First-principles data

transition-state theory on rev-vdW-DF2//r²SCAN+rVV10 gives the reaction O-H* + InMe3 → O-InMe2* + CH4 (first ligand exchange) on OH-functionalized amorphous HfO$_2$ (6.7 groups/nm²) (computational cell spanning 1.19 nm^2) (remark: r2SCAN+rVV10 missed its lab check on barriers; one patch of a glass that a learned potential made) a log_10 r for barrier crossing from the gas phase (r in s⁻¹ per unoccupied site, p = 1 Torr, T = 400 °C) of 4.2, a log10 k for the surface reaction of the adsorbed reactant (k in s⁻¹, 100 °C) of 9.2, a log10 k for the surface reaction of the adsorbed reactant (k in s⁻¹, 200 °C) of 10.0, a log10 k for the surface reaction of the adsorbed reactant (k in s⁻¹, 300 °C) of 10.5 and a log10 k for the surface reaction of the adsorbed reactant (k in s⁻¹, 400 °C) of 10.8.
DFT-PBEsol predicts that the band of the O-H stretch of hydrogen-bonded OH bonded to Si (the higher in wavenumber of 2 such; one mode per cell) at the reacting site after the step Mg-O-H* + Hf(NMe2)4 → Mg-O-Hf(NMe2)3* + HNMe2 (earlier: MgCp2 binds at O-H and loses Cp as CpH, then H2O replaces the grafted group's Cp with OH, releasing CpH) on (101) surface of α-cristobalite SiO$_2$ with 4.9 Q³ silanols/nm² (slab model with a cell area of 1.6 nm²) (remark: the product may have lower forms) has an average length of the bonds undergoing the stretching vibration of 0.991 angstrom.
DFT-r2SCAN predicts that Ru replacing Co at the coincidence heterointerface of CoSi(001) in the B20 structure and the Ti-terminated (111) face of TiN (solute in place of Co, 3.0 Å away from the interface plane, areal density one solute per 1.15 nm², 6:15 cell matching, rotation angle 0°, TiN in-plane strains of 1.5% and -2.4%) (remark: not checked against measurements; an idealized interface, with no sites tried inside the TiN; r2SCAN probably overstates its magnetism; the host has moments that may be an artifact; the interface was relaxed in a higher electronic state) has a solute segregation energy, referenced to a substitutional site in bulk CoSi (negative values favour segregation) of -0.47 eV.
rev-vdW-DF2 gives an ordered monolayer of the phosphonic acid C10H6F17O3P (R-PO(OH)2 → RPO3H* + ½ H2, R = 1H,1H,2H,2H-perfluorodecyl) on theta-TaN(0001) terminated by Ta (2.69 × 10¹⁴ molecules/cm², 1 per cell) (remark: this kind of calculation missed its lab check; such changes were mostly too negative; a packing that reacted further is lower, so the layer may not last) a work function change upon coating of -1.87 eV.
PBEsol on HSE06 geometries predicts that a defect pair of silicon substituting for gallium and oxygen substituting for phosphorus in zinc-blende GaP (F-43m, #216) (charge +1, spin 1/2, about Cs symmetry, nucleus: P with 4 Ga at 2.33 to 2.38 Å, 2.33 Å from the atom with the most spin, mean of 2 alike) (remark: this charge is never the stable one) has a spin-up minus spin-down electron count in the atom's Voronoi cell of 0.033 electrons.
DD-PBE0 on HSE06 geometries predicts that nickel substituting for silicon in zinc-blende Si$_{0.5}$Ge$_{0.5}$ (ordered alloy, charge state -1, S = 1/2, approximately Cs symmetry) (remark: not the lowest state that a search found; not HSE06's ground state) has a N↑ − N↓ summed over all Ge atoms of 0.30 electrons, a N↑ − N↓ summed over all Ni atoms of 0.48 electrons and a N↑ − N↓ summed over all Si atoms of 0.22 electrons.
r²SCAN+rVV10//rev-vdW-DF2 predicts that Ir(CH$_2$CHCH) on Al/Ir-terminated IrAl(110) in the presence of preadsorbed Al(CH$_3$) (5.9 × 10¹⁴ cm⁻²) (periodic surface cell of 1.02 square nanometres) (remark: the same calculation in rev-vdW-DF2 missed its lab check on clean surfaces; the layer rearranges into a higher form than its reference, and a lower one may exist; an adsorbed state may be short-lived) has a ΔE$_f$ (vs. Ir(s), CH$_4$(g), H$_2$(g)) of 3.08 eV and an adsorption energy penalty vs. the clean surface (positive = weaker binding) of -0.77 eV.
DD-r²SCAN + one-dimensional multiphonon theory with HSE06 coupling predicts that tin substituting for lanthanum in hexagonal La$_2$O$_3$ (P-3m1, #164) (overall spin moment 1 μB when the defect charge is 0, 0 μB when it is -1) (remark: one charge is never the lowest (negative U); other routes probably dominate; such values missed their lab check badly, and real capture can be far faster) has a direct MPE electron capture cross section at 300 K (initial charge 0) of 1.2e-23 cm².
DD-r²SCAN predicts that a defect pair of tantalum substituting for hafnium and strontium substituting for hafnium in ordered Hf$_{0.5}$Zr$_{0.5}$O$_2$ (Pc, #7) (alloy with ordered site occupancies, energetically preferred defect structure taken separately for each charge) (remark: not checked against measurements) has a lowest eigenvalue of the elastic dipole tensor in charge state -1, with the Fermi level at the VBM (positive for lattice expansion) of 11.3 eV, a middle of the three eigenvalues of the elastic dipole P, charge state q = -1, Fermi level pinned at the VBM, P > 0 for expansion of 14.0 eV and a largest elastic dipole eigenvalue at charge -1, Fermi energy at the valence-band maximum (positive if the lattice expands) of 20.2 eV.
RPBE gives diffusion of the pair of substitutional S and a vacancy on Ru sites along the Σ5 (310)[001] symmetric tilt grain boundary in CsCl-type RuAl (remark: not checked against measurements; may depend on the cell's width; the defect's lowest form includes an antisite, and might come apart) a segregation energy of the defect from the RuAl lattice interior (negative = trapped at the boundary) of -2.49 eV.
harmonic transition-state theory on r²SCAN+rVV10//rev-vdW-DF2 gives the reaction SiClN(CH3)2* → N(CH3)2* + SiCl* on Mo/Si-terminated tetragonal MoSi2(110) (remark: the same calculation in rev-vdW-DF2 missed its lab check on barriers) a base-10 logarithm of the forward reaction rate constant in s⁻¹ at 200 °C of 3.3, a base-10 logarithm of the forward reaction rate constant in s⁻¹ at 300 °C of 5.1, a base-10 logarithm of the forward reaction rate constant in s⁻¹ at 400 °C of 6.3 and a log10 of the reverse rate constant in s⁻¹ at 300 °C, per site at unit coverages of 7.1.
DFT-r2SCAN gives vacancy-mediated migration of cadmium in Ta$_2$N (P-31m, #162) (on the Ta sublattice, in a pair with one Ta vacancy) a QTAIM charge of Cd in the ground-state configuration of 0.18 e, a μ(Cd) in the lowest-energy state of 0 μ_B, a defect-induced volume change upon relaxation, lowest-energy state of -0.9 Å3, a minimum Cd-N distance in the ground state of 2.34 angstrom and a minimum Cd-Ta distance in the ground state of 2.83 angstrom.
PBEsol on r²SCAN+rVV10 geometries predicts that BaZrO$_3$ perovskite with 2 H_i and 1 V_Ba per 8 f.u. (lowest-energy ordering among those sampled, stress-free, SG Pmm2, pseudocubic lattice parameters ordered a ≤ b ≤ c) (remark: not checked against measurements) has a site-averaged aa component of the O Born effective charge tensor of -2.86 e, an avg. O Born effective charge (BEC, bb component) of -2.87 e, a mean oxygen Born dynamical charge along c of -2.69 e, a site-averaged aa component of the H Born effective charge tensor of 0.36 e, an avg. H Born effective charge (BEC, bb component) of 0.32 e and a mean hydrogen Born dynamical charge along c of 0.50 e.
r²SCAN+rVV10 gives the etch step (*Ge)2(*GeH)GeH + N2O(g) → (*Ge)2GeH-O-*GeH + N2(g) (N2O inserting O into the Ge-Ge dimer bond) on H-Ge(100) surface (2×1, 1 H on each dimer atom) (lateral cell size: 1.28 nm²) (remark: its k-points omit Γ, so the gap may be too wide) a lowest unoccupied orbital energy ε$_{LUMO}$ of the slab relative to E$_{vac}$ (post-step, any volatile product removed) of -3.56 eV.
r²SCAN+rVV10 predicts that a C atom (in CH3; bonded to 3 H, and to Ga of the surface) of reacted SiHMe3 (split into C2H7Si (on N) and CH3 (on Ga)) on clean (10-10) surface of GaN (θ = 1.01 nm⁻²) (remark: other products may be lower) has a C–H bond length of 1.09 angstrom, a length of the C-Ga bond to the substrate of 1.97 angstrom and a vertical position with respect to the top non-H surface atom prior to adsorption of 2.0 angstrom.
PBE0-D3(BJ) on r²SCAN+rVV10 geometries gives the reaction Si-N + CH3OH → Si-OCH3 + H-N of one molecule with one Si-N bond in amorphous Si2N2O (at one 1.72 Å bond picked as typical, with the attacked Si bonded to 4 N, and the leaving N to 3 Si at angles of 118° and 128° to the bond) (remark: barely checked against measurements; a learned potential made the glass; other bonds change too; probably about 0.2 eV too low, to judge by coupled cluster on molecules; the attacked bond doesn't fully break) an E(TS) − E(free molecule) − E(empty glass) of 3.12 eV and a reaction barrier measured from the molecule's most stable state beside the bond of 0.64 eV.